First-principles data

Task: estimate the DFT-LDA result for trigonal Al2Nb3Ti3C4 (space group P3m1).
Answer: density of states within about 0.4 eV of the Fermi level 0.326 states/eV per atom

Task: estimate the GGA-PBEsol result for the rhombohedral Bi2AgCoY2 (11-20) surface (space group R3m) (d_slab = 4.6 Å).
Answer: surface energy 1.01 J/m2